1. amorphous In-Ga-Zn oxide (In:Ga:Zn = 2:3:1), In atom (neighbours O at 2.10, 2.13, 2.16, 2.21, 2.23 and 2.36 Å; nearest metal Ga at 3.03 Å; 4.51 Å from the defect) at an O vacancy with one H 3.0 Å away (charge 0; as H on metal; the missing O was bonded to 2 Ga and 1 Zn; the metals nearest to the vacant site are Zn at 2.1 Å, In at 2.1 Å, In at 2.5 Å, Ga at 3.2 Å and Ga at 3.6 Å): LAK on r2SCAN geometries (remark: not checked against measurements; a learned potential made the glass; the isotropic part lacks core polarization; this form is never the stable one in HSE06) a_iso(¹¹⁵In) 74.6 MHz, principal hyperfine parameter A_ii of ¹¹⁵In (smallest in magnitude) 72.9 MHz, ¹¹⁵In A-tensor principal value (middle by absolute value) 73.5 MHz, principal value of A(¹¹⁵In) with the largest magnitude 77.5 MHz